When MgGeAs2 (I-42d, No. 122) is calculated with AMSET without the carriers' screening of phonons (r²SCAN's bands fitted to HSE06's, with spin-orbit coupling), the fraction of electron scattering due to polar phonons in the pure crystal at 300 K is 93 %, the thermoelectric power factor (PF) anisotropy ratio, best/worst axis, with electron doping optimised for the best axis (AMSET, T = 300 K) is 1.2, the n-type PF_max at 300 K (AMSET, best axis) is 8.3 μW/(cm K²), the σ (AMSET, ne = 10¹⁹ cm⁻³, T = 300 K) is 861 S/cm and the electron mobility at n = 10¹⁹ cm⁻³ and 300 K (AMSET) is 537 cm2/V·s.

When Ga4Sb2S9 (P-3c1, No. 165) is calculated with AMSET without the carriers' screening of phonons (r²SCAN's bands fitted to HSE06's, with spin-orbit coupling), the fraction of electron scattering due to polar phonons in the pure crystal at 300 K is 98 %, the thermoelectric power factor (PF) anisotropy ratio, best/worst axis, with electron doping optimised for the best axis (AMSET, T = 300 K) is 1.9, the n-type PF_max at 300 K (AMSET, best axis) is 3.7 μW/(cm K²), the σ (AMSET, ne = 10¹⁹ cm⁻³, T = 300 K) is 42 S/cm and the electron mobility at n = 10¹⁹ cm⁻³ and 300 K (AMSET) is 26 cm2/V·s.

When Ga2GeTe (I-42d, No. 122) (temperature: 300, carriers: electrons, doping: 19) is calculated with r²SCAN, the fraction of electron scattering due to polar phonons in the pure crystal at 300 K is 90 %, the polar optical phonon scattering rate of electrons in the pure crystal at 300 K is 4.2 per ps, the σ (AMSET, ne = 10¹⁹ cm⁻³, T = 300 K) is 1604 S/cm, the electron DP constant is 7.8 eV and the electronic contribution to the dielectric constant as entered in AMSET is 13.6.